compound  space group  system  functional  remark  result  experimental value
Al₆PAs₅  No. 146  -  HSE06  -  E_onset (α = 10 μm⁻¹) 3.657 eV; reflectance at 589 nm 24.72 %; n(589 nm) 2.978; optical constant k at λ = 589 nm 0.000; n(193 nm) 1.883; optical constant k at λ = 193 nm 3.002  -
4H-Ge  No. 194  sheared by +3% between the [112̄0] and [11̄00] axes  r²SCAN  -  E_onset (α = 10 μm⁻¹) 1.777 eV; optical constant k at λ = 589 nm 1.200; n(193 nm) 1.028; optical constant k at λ = 193 nm 2.732  unstrained Ge (Fd-3m): refractive index 4 (rounded)
MnBeTe₂  No. 122  -  HSE06  -  E_onset (α = 10 μm⁻¹) 3.222 eV; reflectance at 589 nm 22.18 %; n(589 nm) 2.780; optical constant k at λ = 589 nm 0.000; n(193 nm) 2.589; optical constant k at λ = 193 nm 2.106  -
Y₂SiCrO₈  No. 82  P = 2 GPa  PBEsol  -  E_onset (α = 10 μm⁻¹) 2.031 eV; reflectance at 589 nm 23.02 %; n(589 nm) 2.720; optical constant k at λ = 589 nm 0.543; n(193 nm) 2.411; optical constant k at λ = 193 nm 0.796  -
SrSbO₃  No. 12  -  revM06  -  E_onset (α = 10 μm⁻¹) 4.581 eV; reflectance at 589 nm 12.57 %; n(589 nm) 2.099; optical constant k at λ = 589 nm 0.000; n(193 nm) 2.253; optical constant k at λ = 193 nm 0.294  -
TiK₂Br₄I₂  No. 12  P = 6 GPa  PBEsol  -  E_onset (α = 10 μm⁻¹) 1.181 eV; reflectance at 589 nm 24.87 %; n(589 nm) 2.027; optical constant k at λ = 589 nm 1.276; n(193 nm) 2.401; optical constant k at λ = 193 nm 0.682  -
Li₃N  No. 63  -  PBEsol  -  E_onset (α = 10 μm⁻¹) 2.593 eV; reflectance at 589 nm 22.41 %; n(589 nm) 2.797; optical constant k at λ = 589 nm 0.063; n(193 nm) 1.440; optical constant k at λ = 193 nm 0.290  Li3N (P6/mmm): refractive index 2.12 (at 589 nm)
YLuZn2P2O2  P2/m  -  r²SCAN  -  E_onset (α = 10 μm⁻¹) 3.046 eV; reflectance at 589 nm 27.10 %; n(589 nm) 3.172; optical constant k at λ = 589 nm 0.023; n(193 nm) 1.594; optical constant k at λ = 193 nm 2.250  -
CaZrPb2O6  F-43m  -  HSE06  -  E_onset (α = 10 μm⁻¹) 4.950 eV; reflectance at 589 nm 13.66 %; n(589 nm) 2.172; optical constant k at λ = 589 nm 0.000; n(193 nm) 2.221; optical constant k at λ = 193 nm 1.299  -
LaF₃  No. 194  uniaxial [0001] strain of +2%  GW (G₀W₀@PBEsol)  -  E_onset (α = 10 μm⁻¹) 10.96 eV; reflectance at 589 nm 5.038 %; n(589 nm) 1.579; optical constant k at λ = 589 nm 0.000; n(193 nm) 1.655; optical constant k at λ = 193 nm 0.000  unstrained LaF3 (P-3c1): refractive index 1.601 (single crystal, at 632.8 nm, 300 K)
As2S3  P21/m  -  rev-vdW-DF2  doubtful  E_onset (α = 10 μm⁻¹) 1.223 eV; n(589 nm) 4.425; optical constant k at λ = 589 nm 2.544  As2S3 (amorphous): refractive index 2.4 (fiber glass)
Li₂Pb₂STeF₂  No. 99  -  B3LYP  -  E_onset (α = 10 μm⁻¹) 3.827 eV; reflectance at 589 nm 19.71 %; n(589 nm) 2.597; optical constant k at λ = 589 nm 0.000; n(193 nm) 1.861; optical constant k at λ = 193 nm 2.055  -
Nb₃Ba₄LiO₁₂  No. 229  -  HSE06  -  E_onset (α = 10 μm⁻¹) 4.472 eV; reflectance at 589 nm 13.20 %; n(589 nm) 2.141; optical constant k at λ = 589 nm 0.000; n(193 nm) 2.533; optical constant k at λ = 193 nm 1.182  -
ZnMg₂S₂Se  No. 107  -  HSE06  -  E_onset (α = 10 μm⁻¹) 4.041 eV; reflectance at 589 nm 20.05 %; n(589 nm) 2.621; optical constant k at λ = 589 nm 0.000; n(193 nm) 3.203; optical constant k at λ = 193 nm 1.945  -
BiIn₂LaSe₄  No. 10  +2.4% biaxial strain in (010), no Poisson relaxation  PBE0  -  E_onset (α = 10 μm⁻¹) 2.360 eV; reflectance at 589 nm 35.01 %; n(589 nm) 3.895; optical constant k at λ = 589 nm 0.117; n(193 nm) 1.104; optical constant k at λ = 193 nm 2.272  -
B20 RuGe  No. 198  uniaxial [001] strain of -0.75%  r²SCAN0  doubtful  E_onset (α = 10 μm⁻¹) 1.353 eV; reflectance at 589 nm 46.35 %; n(589 nm) 4.832; optical constant k at λ = 589 nm 1.418; n(193 nm) 2.729; optical constant k at λ = 193 nm 2.196  -
GaAgSO  No. 7  P1 ordering, 50% unlike pairs  GW (G₀W₀@r²SCAN)  -  E_onset (α = 10 μm⁻¹) 3.300 eV; reflectance at 589 nm 18.35 %; n(589 nm) 2.498; n(193 nm) 2.444; optical constant k at λ = 193 nm 1.198  -
PbGe3Te4  R3m  at 3 GPa  QSGW  -  E_onset (α = 10 μm⁻¹) 1.171 eV; reflectance at 589 nm 62.96 %; n(589 nm) 5.321; optical constant k at λ = 589 nm 4.185; n(193 nm) 1.071; optical constant k at λ = 193 nm 2.210  -
SrLa2PbO6  R-3  on the lattice of CaLa2PbO6  PBEsol  -  E_onset (α = 10 μm⁻¹) 3.538 eV; reflectance at 589 nm 15.65 %; n(589 nm) 2.309; optical constant k at λ = 589 nm 0.000; n(193 nm) 2.636; optical constant k at λ = 193 nm 1.505  -
ordered Ga₀.₈Al₀.₂P  No. 119  P = 6 GPa  HSE06  -  E_onset (α = 10 μm⁻¹) 3.820 eV; reflectance at 589 nm 26.06 %; n(589 nm) 3.086; optical constant k at λ = 589 nm 0.000; optical constant k at λ = 193 nm 3.148  -
Al₄CO₄  No. 36  sheared by +2.25% between the [010] and [100] axes  GW (G₀W₀@r²SCAN)  -  E_onset (α = 10 μm⁻¹) 6.886 eV; reflectance at 589 nm 6.778 %; n(589 nm) 1.704; optical constant k at λ = 589 nm 0.000; n(193 nm) 2.059; optical constant k at λ = 193 nm 0.088  unstrained Al4CO4 (orthorhombic): refractive index 1.985 (at 589 nm, least principal value)
MgPbSe₂  No. 26  with the lattice vectors of PbCdSe₂  PBEsol  -  E_onset (α = 10 μm⁻¹) 2.334 eV; reflectance at 589 nm 30.93 %; n(589 nm) 3.503; optical constant k at λ = 589 nm 0.099; n(193 nm) 1.442; optical constant k at λ = 193 nm 1.872  -
InAgTe₂  No. 4  -  evGW0@r²SCAN  -  E_onset (α = 10 μm⁻¹) 1.759 eV; reflectance at 589 nm 31.79 %; n(589 nm) 3.309; optical constant k at λ = 589 nm 0.915; n(193 nm) 1.449; optical constant k at λ = 193 nm 2.055  InAgTe2 (chalcopyrite, I-42d): refractive index 3.4
ZnPbMg₂Te₄  No. 6  -  PBEsol  -  E_onset (α = 10 μm⁻¹) 1.875 eV; reflectance at 589 nm 38.04 %; n(589 nm) 4.015; optical constant k at λ = 589 nm 0.878; n(193 nm) 1.145; optical constant k at λ = 193 nm 2.175  -